DFT results

When a vacancy on the As sublattice (V_As) in zinc-blende gallium arsenide (charge 0, spin 1/2, about Cs symmetry, nucleus: As with 4 Ga at 2.44 to 2.48 Å, 2.48 Å from the atom with the most spin, mean of 2 alike) is calculated with HSE (remark: this charge is never the stable one; the isotropic part lacks core polarization; in a test radical the isotropic part was over 25% off the all-electron value), the isotropic hyperfine coupling to arsenic-75 is 124 MHz and the axial component T of the As-75 hyperfine tensor (A∥ = a_iso + 2T) is 17.4 MHz.